Fe2Lu2P2N(001) [C2/m] / r2SCAN meta-GGA / work function φ: 3.93 eV
Sn3PtCa3 [C2/m] / r²SCAN+rVV10 / modulus of elasticity in shear: 32 GPa / Young's modulus of elasticity: 80 GPa
IrPb6O12 [R-3] / DFT (PBEsol) / ρ_calc: 10.11 g cm⁻³ / formation energy with respect to competing phases: 33 meV/atom / DOS at E_F: 0.33 per eV per atom
ZnCaO2 [Pnma] / r²SCANh / E_f: -2.40 eV per atom
Na2CN2(010) [C2/m] / r2SCAN meta-GGA / IP: 4.57 eV
Sc2Sb [P4/nmm] / r²SCAN+rVV10 / bulk modulus B: 79 GPa
Al2CuAgTe4 [I-4] / r2SCAN meta-GGA / effective electron mass m_n* in the direction of lowest mass: 0.16 mₑ / electron effective mass in the heaviest direction: 0.16 mₑ / energy separation to the next conduction band at the CBM: 0.50 eV / closest approach in energy of the next band to the lowest conduction band in the vicinity of the CBM: 0.43 eV / abs(E_c↑ − E_c↓): 0.00 eV / hole effective mass in the lightest direction: 0.57 mₑ
In32P31S [P-43m] / r²SCAN+rVV10 / cell volume per atom: 25.6 Å^3/atom
ZrTi2O [Cmmm], (100) surface / r²SCAN+rVV10 / specific surface energy: 2.17 J m⁻²
HfBa2O4 [I4/mmm] / a calculation of effective masses (r²SCAN on HSE06's structure, without spin-orbit coupling) / electron DOS mass: 0.56 mₑ / density of states effective mass of holes m_dh: 4.95 mₑ / direction-averaged hole mass: 1.80 mₑ / closest approach in energy of the next band to the lowest conduction band in the vicinity of the CBM: 0.15 eV / effective electron mass m_n* in the direction of lowest mass: 0.49 mₑ / electron effective mass in the heaviest direction: 0.78 mₑ
Sb16Se21S3 [P-1] / HSE06 hybrid DFT / calculated energy band gap: 1.47 eV
Ni3Li2Si3O10 [C2/c] / r²SCAN+U / OH adsorption free energy: 1.47 eV / overpotential for the oxygen evolution reaction (OER): 0.95 V / ΔG_O* − ΔG_OH*: 2.18 eV / abs(ΔG_O* − ΔG_OH* − 1.6 eV): 0.58 eV
AuLiI4 [P2_1/c], neutral iodine vacancy, under iodine-rich conditions / r²SCAN+rVV10 / E_f: 1.11 eV
Ga12In8La11CaO48 [F222] / r²SCANh / calculated smallest direct gap: 0.32 eV / ρ_calc: 6.31 g cm⁻³ / formation energy with respect to competing phases: 18 meV/atom
Au8FeCs8I16Br7 [P1] / r²SCAN+rVV10 / net magnetic moment μ: 0.09 μB per atom
Mo2Rb3Cl9 [P6_3/mmc] / r²SCAN+U+rVV10 / ρ_calc: 3.34 g cm⁻³ / formation energy with respect to competing phases: -53 meV/atom